DFT results

[PBEsol] Ge4H, freestanding sheet, H → Br in the outermost H layer: EA = 5.28 eV
[HSE06@PBE] rhombohedral WS2, freestanding sheet, 3L (remark: doubtful): EA = 3.57 eV
[LDA] CrSb2 (Pnnm), (010) surface, 6.8 Å film: total magnetic moment per atom = 1.16 μB/atom
[r²SCAN] NbWS3Se, freestanding sheet (remark: doubtful): average DOS within approximately ±0.4 eV of the Fermi level = 0.452 states/eV per atom
[HSE06@PBE] wurtzite GaAs(10-10) (P63mc, no. 186), thickness t = 6.9 Å: EA = 3.61 eV [experiment: GaAs (zincblende, F-43m): electron affinity 4.1 eV (300 K)]
[PBEsol] SnGe3 (P-3m1), In substituting for Ge (site 2 of 3), 1 in 24: substitutional energy = 0.57 eV
[PBEsol] Al2CS (R-3m), (11-20) surface, 6.4 Å film: IP = 4.72 eV
[PBEsol] Pb3Cd2S3Te2(11-20) (R3m, no. 160), thickness t = 8.4 Å: EA = 3.81 eV
[PBE] CdFeO2 (I4122, no. 98): total magnetic moment per atom = 0.71 μB/atom
[PET-MAD-S 1.6 (machine-learned potential)] YNbSi4 (Amm2, no. 38), neutral V_Nb center, 30-atom cell, μi = μi(pure element): E_form = 2.80 eV
[SevenNet-l3i5 (machine-learned potential)] Sc3Al2InN6 (Pmm2, no. 25): formation energy per atom = -1.23 eV/atom
[WC] GeSiCSn(11-20) (R3m, no. 160), thickness t = 3.7 Å: EA = 4.02 eV
[PET-OMat-S (machine-learned potential)] Li2CaAg3 (P-3m1) (remark: doubtful: the cell and its end members may not have kept one structure): LiAg–CaAg mixing energy (Pm-3m endmembers as reference) = 21.4 meV/atom
[LDA] B2NP (R3m, no. 160), neutral V_N center, calculated in a cell of 28 atoms: mean outward relaxation of the nearest neighbours around the defect = -0.376 Å, displacement d_max of the most displaced host atom = 1.671 Å
[PBEsol] ThBi2 (P4/nmm): calculated bandgap = 0.00 eV
[SevenNet-0 (machine-learned potential)] La2O3 (P-3m1, no. 164), F_O center (6-fold site), -1% (0001) epitaxial strain, dopant fraction 1/18: substitutional energy = -0.38 eV